Simulation summary

Q: What does DFT-PBEsol give for Ga-doped rock-salt MgO with 2 Mg vacancies (4 Ga for Mg in 16 formula units) (most stable configuration found, fully relaxed (zero stress), space group C2/m, a ≤ b ≤ c in pseudocubic setting, single domain, clamped, 0 K) (remark: the same calculation in r2SCAN+rVV10 missed its lab check; r2SCAN+rVV10 misses the rise in permittivity seen in real (Be,Mg)O films)?
A: The mean static permittivity is 15.9, the static permittivity along a is 11.0, the static permittivity along b is 11.4 and the static permittivity along c is 25.1.

Q: What does r2SCAN+rVV10 with PBEsol's Born charges and ε∞ give for rutile-structured TiO$_2$ with Ti-site co-substitution of 1 Be and 1 W per 16-f.u. supercell (lowest in energy of the configurations sampled, zero-stress P1 structure, undistorted rutile axes a ≤ b, monodomain at 0 K with strain held fixed) (remark: this method missed its lab check; the rutile cell is partly reconstructed; the rutile cell can't hold a distortion that may lower it; the cell is polar, so this may be a frozen ferroelectric's response; undoped rutile TiO2 comes out much too soft)?
A: The mean static permittivity is 122, the static permittivity along a is 96.2, the static permittivity along b is 113 and the static permittivity along c is 156.

Q: What does DFT-HSE06 give for monoclinic P21/c HfO$_2$ co-doped with Sr (3.12%) and W (3.12%) on the cation sublattice (zero stress, one Hf$_{30}$SrWO$_{64}$ special quasirandom structure (SQS))?
A: The mean static permittivity (at fixed strain) is 17.9, the lowest principal static permittivity (at fixed strain) is 14.8, the middle principal static permittivity (at fixed strain) is 18.6 and the highest principal static permittivity (at fixed strain) is 20.4.

Task: estimate the DFT-HSE06 result for ZrO$_2$, tetragonal, S.G. P42/nmc, cation sites 6.25% Ba and 12.5% Ta (zero stress, one Zr$_{26}$Ta$_4$Ba$_2$O$_{64}$ special quasirandom structure (SQS)) (remark: the same calculation in r2SCAN+rVV10 missed its lab check; the tetragonal cell is distorted, and is tetragonal only on average).
Answer: mean static permittivity (at fixed strain) 31.4, lowest principal static permittivity (at fixed strain) 30.1, middle principal static permittivity (at fixed strain) 31.2 and highest principal static permittivity (at fixed strain) 33.0

Task: estimate the DFT-HSE06 result for HfO$_2$ (polar orthorhombic, No. 29) doped with Mg and Ta on 3.12% and 6.25% of the cation sites respectively (zero stress, one Hf$_{29}$Ta$_2$MgO$_{64}$ special quasirandom structure (SQS)).
Answer: mean static permittivity (at fixed strain) 21.4, static permittivity along the long axis a (at fixed strain) 18.8, static permittivity along b (at fixed strain) 23.3 and static permittivity along the polar axis c (at fixed strain) 22.0

Task: estimate the DFT-PBEsol result for monoclinic P21/c ZrO$_2$ with 18.8% cation-site Pr doping and 4.69% of O sites vacant for charge compensation (zero stress, one Zr$_{26}$Pr$_6$O$_{61}$ special quasirandom structure (SQS)).
Answer: mean static permittivity (at fixed strain) 21.6, lowest principal static permittivity (at fixed strain) 18.9, middle principal static permittivity (at fixed strain) 22.0 and highest principal static permittivity (at fixed strain) 23.9

Task: estimate the DFT (LDA) result for tetragonal (P42/nmc) Hf0.5Zr0.5O2 with Sc on 12.5% of the cation sites and W on 6.25% of the cation sites (stress-free, one quasi-random Hf13Zr13Sc4W2O64 cell) (remark: the same calculation in r2SCAN+rVV10 missed its lab check; the tetragonal cell is distorted, and is tetragonal only on average).
Answer: mean static permittivity (at fixed strain) 39.5, lowest principal static permittivity (at fixed strain) 24.0, middle principal static permittivity (at fixed strain) 43.1 and highest principal static permittivity (at fixed strain) 51.4

Q: What does r2SCAN+rVV10 with PBEsol's Born charges and ε∞ give for rocksalt MgO with 2 substitutional B_Mg and 1 V_Mg per 16 f.u. (lowest arrangement found, stress-free, space group Fmm2, pseudocubic axes a ≤ b ≤ c, single domain at 0 K and fixed strain) (remark: this method missed its lab check; r2SCAN+rVV10 misses the rise in permittivity seen in real (Be,Mg)O films)?
A: The mean static permittivity is 9.35, the static permittivity along a is 8.38, the static permittivity along b is 8.38 and the static permittivity along c is 11.3.

Task: estimate the DFT-r2SCAN result for monoclinic P21/c HfO$_2$ with 12.5% cation-site Y doping and 3.12% of O sites vacant for charge compensation (film constrained in plane to the (001) net of the polar phase, biaxially strained by -2%, own lowest-energy orientation, alloy modeled by one Hf$_{28}$Y$_4$O$_{62}$ SQS) (remark: not checked against measurements).
Answer: mean static permittivity (at fixed strain) 16.7, static permittivity normal to the film (at fixed strain, with its long axis along the film's normal and its twofold axis in the film's plane) 15.1, mean optical permittivity 4.45, lowest principal static permittivity (at fixed strain) 14.7, middle principal static permittivity (at fixed strain) 17.3 and highest principal static permittivity (at fixed strain) 18.2

Task: estimate the DFT (LDA) result for (Sr, Hf) co-substituted perovskite BaTiO$_3$ (1 Sr on Ba sites and 1 Hf on Ti sites per 8 formula units) (one special quasirandom structure, stress-free geometry, space group R3m, pseudocubic a ≤ b ≤ c, mechanically clamped single domain at 0 K) (remark: the same calculation in r2SCAN+rVV10 missed its lab check; the cell is polar, so this may be a frozen ferroelectric's response).
Answer: mean static permittivity 62.3, static permittivity along a 62.3, static permittivity along b 62.3 and static permittivity along c 62.3

Q: What does DFT (LDA) give for polar orthorhombic (Pca21) Hf0.25Zr0.75O2 with Sc on 12.5% of the cation sites and compensating vacancies on 3.12% of the O sites (stress-free, one quasi-random Zr21Hf7Sc4O62 cell) (remark: the polar phase is strongly distorted)?
A: The mean static permittivity (at fixed strain) is 31.7, the static permittivity along the long axis a (at fixed strain) is 22.0, the static permittivity along b (at fixed strain) is 28.7 and the static permittivity along the polar axis c (at fixed strain) is 44.4.

Q: What does r2SCAN+rVV10 with PBEsol's Born charges and ε∞ give for BaZrO$_3$ perovskite (2 Y_Ba + 1 Ba vacancy per 8 f.u.) (lowest-energy arrangement found, fully relaxed cell, space group Pmm2, pseudocubic a ≤ b ≤ c, monodomain at 0 K, strain held fixed) (remark: this method missed its lab check; the cell is polar, so this may be a frozen ferroelectric's response)?
A: The mean static permittivity is 30.6, the static permittivity along a is 28.9, the static permittivity along b is 30.0 and the static permittivity along c is 32.8.

Task: estimate the DFT-PBEsol result for tetragonal (P42/nmc) HfO2 with Ba on 6.25% of the cation sites and Nb on 12.5% of the cation sites (stress-free, one quasi-random Hf26Nb4Ba2O64 cell) (remark: the same calculation in r2SCAN+rVV10 missed its lab check; the tetragonal cell is distorted, and is tetragonal only on average; the cell is held, and may deform if free).
Answer: mean static permittivity (at fixed strain) 31.6, lowest principal static permittivity (at fixed strain) 19.7, middle principal static permittivity (at fixed strain) 33.8 and highest principal static permittivity (at fixed strain) 41.3

Q: What does DFT-PBEsol give for P42/nmc-phase HfO$_2$ whose cation sites are 6.25% Na and whose O sites are 4.69% vacant, the vacancies compensating the dopant (zero stress, one Hf$_{30}$Na$_2$O$_{61}$ special quasirandom structure (SQS)) (remark: the same calculation in r2SCAN+rVV10 missed its lab check; the tetragonal cell is distorted, and is tetragonal only on average)?
A: The mean static permittivity (at fixed strain) is 27.3, the lowest principal static permittivity (at fixed strain) is 23.8, the middle principal static permittivity (at fixed strain) is 25.0 and the highest principal static permittivity (at fixed strain) is 33.0.

Q: What does DFT-r2SCAN give for monoclinic ZrO$_2$:(N,Cl) (P21/c, N on 1.56% and Cl on 1.56% of anion sites) (Zr$_{32}$O$_{62}$NCl periodic cell, no epitaxial constraint, relaxed lattice)?
A: The mean static permittivity (at fixed strain) is 20.7, the lowest principal static permittivity (at fixed strain) is 17.1, the middle principal static permittivity (at fixed strain) is 21.7 and the highest principal static permittivity (at fixed strain) is 23.1.

Q: What does DFT-PBEsol give for monoclinic (P21/c) HfO2 with Al on 9.38% of the cation sites and P on 9.38% of the cation sites (stress-free, one quasi-random Hf26Al3P3O64 cell)?
A: The mean static permittivity (at fixed strain) is 17.6, the lowest principal static permittivity (at fixed strain) is 14.9, the middle principal static permittivity (at fixed strain) is 16.8 and the highest principal static permittivity (at fixed strain) is 21.0.

Task: estimate the DFT-r2SCAN result for tetragonal (P42/nmc) ZrO2 with Sn on 6.25% of the cation sites (clamped to the polar phase's (001) plane at -2% biaxial strain, in its own lowest orientation, one quasi-random Zr30Sn2O64 cell) (remark: the same calculation in r2SCAN+rVV10 missed its lab check).
Answer: mean static permittivity (at fixed strain) 46.7, static permittivity normal to the film (at fixed strain, with its fourfold axis along the film's normal) 17.9, lowest principal static permittivity (at fixed strain) 17.9, middle principal static permittivity (at fixed strain) 50.1 and highest principal static permittivity (at fixed strain) 72.1

Task: estimate the DFT-PBEsol result for (La, Na) co-doped Ruddlesden-Popper Sr$_5$Ti$_4$O$_{13}$ (2 La and 2 Na on Sr sites per 2 formula units) (lowest arrangement found, stress-free, space group Cc, the ideal Ruddlesden-Popper cell's axes a ≤ b, single domain at 0 K and fixed strain) (remark: the same calculation in r2SCAN+rVV10 missed its lab check; the cell is polar, so this may be a frozen ferroelectric's response; its symmetry isn't settled).
Answer: mean static permittivity 115, static permittivity along a 160, static permittivity along b 160 and static permittivity along c 26.1

Q: What does DFT-r2SCAN give for tetragonal (P42/nmc) ZrO2 with Sr on 6.25% of the cation sites and W on 6.25% of the cation sites (stress-free, one quasi-random Zr28Sr2W2O64 cell) (remark: the same calculation in r2SCAN+rVV10 missed its lab check; the tetragonal cell is distorted, and is tetragonal only on average)?
A: The mean static permittivity (at fixed strain) is 50.6, the lowest principal static permittivity (at fixed strain) is 21.8, the middle principal static permittivity (at fixed strain) is 50.8 and the highest principal static permittivity (at fixed strain) is 79.1.

Q: What does DFT (LDA) give for a perovskite-type BaTiO$_3$/BaSnO$_3$ superlattice with (111) interfaces ((m, n) = (2, 2) cation planes, relaxed to stress σ = 0, SG R$\bar{3}$m, pc axes a ≤ b ≤ c, single domain, T = 0 K, const. strain) (remark: the same calculation in r2SCAN+rVV10 missed its lab check)?
A: The mean static permittivity is 80.7, the static permittivity normal to the layers is 37.2, the static permittivity along a is 80.7, the static permittivity along b is 80.7 and the static permittivity along c is 80.7.

Q: What does r2SCAN+rVV10 with PBEsol's Born charges and ε∞ give for anatase TiO$_2$ with 4 Ti replaced by P and 1 Ti vacancy per 16 f.u. (lowest-energy configuration in the search, zero-stress geometry, symmetry P1, a ≤ b along the parent anatase axes, single-domain crystal at constant strain, 0 K) (remark: this method missed its lab check)?
A: The mean static permittivity is 23.5, the static permittivity along a is 30.9, the static permittivity along b is 24.5 and the static permittivity along c is 15.0.

Q: What does DFT (LDA) give for polar orthorhombic (Pca21) Hf$_{0.5}$Zr$_{0.5}$O$_2$ with S on 1.56% of the anion sites (zero stress, one Hf$_{16}$Zr$_{16}$O$_{63}$S special quasirandom structure (SQS))?
A: The mean static permittivity (at fixed strain) is 23.1, the static permittivity along the long axis a (at fixed strain) is 20.6, the static permittivity along b (at fixed strain) is 25.5 and the static permittivity along the polar axis c (at fixed strain) is 23.2.

Q: What does DFT (LDA) give for BaZrO$_3$ in the perovskite structure with 1 H_i and 1 Zr-site In per 8 f.u. (lowest-energy configuration found, zero stress, space group Pm, pseudocubic axes a ≤ b ≤ c, single-domain response at 0 K and constant strain) (remark: the same calculation in r2SCAN+rVV10 missed its lab check)?
A: The mean static permittivity is 40.9, the static permittivity along a is 38.8, the static permittivity along b is 47.0 and the static permittivity along c is 36.7.

Task: estimate the DFT-HSE06 result for HfO$_2$ (polar orthorhombic, No. 29) doped with Sc and V on 6.25% and 6.25% of the cation sites respectively (zero stress, one Hf$_{28}$Sc$_2$V$_2$O$_{64}$ special quasirandom structure (SQS)).
Answer: mean static permittivity (at fixed strain) 27.0, static permittivity along the long axis a (at fixed strain) 21.0, static permittivity along b (at fixed strain) 30.0 and static permittivity along the polar axis c (at fixed strain) 30.1

Q: What does r2SCAN+rVV10 with PBEsol's Born charges and ε∞ give for Ruddlesden-Popper Sr4Ti3O10 with 2 Sn for Ti in 2 formula units (lowest arrangement found, stress-free, space group Cmce, the ideal Ruddlesden-Popper cell's axes a ≤ b, single domain at 0 K and fixed strain) (remark: this method missed its lab check; the Ruddlesden-Popper cell can't hold tilts that may lower it; functionals give different space groups)?
A: The mean static permittivity is 108, the static permittivity along a is 151, the static permittivity along b is 151 and the static permittivity along c is 21.0.

Q: What does r2SCAN+rVV10 with PBEsol's Born charges and ε∞ give for rutile-structured TiO$_2$ with Ti-site co-substitution of 2 La and 1 W per 16-f.u. supercell (lowest in energy of the configurations sampled, zero-stress P1 structure, undistorted rutile axes a ≤ b, monodomain at 0 K with strain held fixed) (remark: this method missed its lab check; the rutile cell is partly reconstructed; the rutile cell can't hold a distortion that may lower it; the cell is polar, so this may be a frozen ferroelectric's response; undoped rutile TiO2 comes out much too soft)?
A: The mean static permittivity is 54.1, the static permittivity along a is 57.4, the static permittivity along b is 51.1 and the static permittivity along c is 53.7.

Task: estimate the DFT-PBEsol result for Zr-site-substituted BaZrO$_3$ in the perovskite structure (1 Ce per 8 f.u.) (monodomain R$\bar{3}$ crystal, stress-free lattice, a ≤ b ≤ c in the pseudocubic frame, fixed-strain values at 0 K) (remark: the same calculation in r2SCAN+rVV10 missed its lab check).
Answer: mean static permittivity 57.2, static permittivity along a 57.2, static permittivity along b 57.2 and static permittivity along c 57.2

Q: What does DFT (LDA) give for Y/P co-substituted anatase TiO$_2$ with 1 Y and 1 P on the Ti sublattice per 16 f.u. (lowest-energy configuration found, zero stress, SG Pm, ideal anatase axes a ≤ b, single-domain, 0 K, strain held fixed) (remark: the same calculation in r2SCAN+rVV10 missed its lab check; the cell is polar, so this may be a frozen ferroelectric's response)?
A: The mean static permittivity is 43.6, the static permittivity along a is 59.1, the static permittivity along b is 48.8 and the static permittivity along c is 23.0.

Task: estimate the r2SCAN+rVV10 result for P42/nmc tetragonal Hf$_{0.75}$Zr$_{0.25}$O$_2$ containing 3.12% titanium on the metal sites (zero stress, one Hf$_{23}$Zr$_8$TiO$_{64}$ special quasirandom structure (SQS)) (remark: this method missed its lab check; functionals disagree widely).
Answer: mean static permittivity (at fixed strain) 68.2, lowest principal static permittivity (at fixed strain) 17.7, middle principal static permittivity (at fixed strain) 93.0 and highest principal static permittivity (at fixed strain) 94.1

Q: What does DFT-PBEsol give for tetragonal (P42/nmc) HfO2 with N on 3.12% of the anion sites and compensating vacancies on 1.56% of the O sites (clamped to the polar phase's (001) plane at -2% biaxial strain, in its own lowest orientation, Hf32O61N2 cell) (remark: the same calculation in r2SCAN+rVV10 missed its lab check; the tetragonal cell is distorted, and is tetragonal only on average)?
A: The mean static permittivity (at fixed strain) is 34.7, the static permittivity normal to the film (at fixed strain, with its fourfold axis along the film's normal) is 20.5, the lowest principal static permittivity (at fixed strain) is 20.5, the middle principal static permittivity (at fixed strain) is 34.9 and the highest principal static permittivity (at fixed strain) is 48.7.

Task: estimate the r2SCAN+rVV10 result for the P21/c monoclinic phase of Hf$_{0.5}$Zr$_{0.5}$O$_2$ with Sn dopants occupying 6.25% of cation sites (film constrained in plane to the (111) net of the polar phase, biaxially strained by +2%, own lowest-energy orientation, alloy modeled by one Hf$_{15}$Zr$_{15}$Sn$_2$O$_{64}$ SQS) (remark: not checked against measurements).
Answer: mean static permittivity (at fixed strain) 19.5, static permittivity normal to the film (at fixed strain, with its long axis at about 55° to the film's normal, its twofold axis at about 55° to the film's normal and the normal within its obtuse angle) 20.1, mean optical permittivity 4.86, lowest principal static permittivity (at fixed strain) 16.7, middle principal static permittivity (at fixed strain) 20.3 and highest principal static permittivity (at fixed strain) 21.5

Task: estimate the DFT-HSE06 result for monoclinic P21/c HfO$_2$ co-doped with Sr (6.25%) and W (6.25%) on the cation sublattice (zero stress, one Hf$_{28}$Sr$_2$W$_2$O$_{64}$ special quasirandom structure (SQS)).
Answer: mean static permittivity (at fixed strain) 19.7, lowest principal static permittivity (at fixed strain) 15.9, middle principal static permittivity (at fixed strain) 20.4 and highest principal static permittivity (at fixed strain) 22.7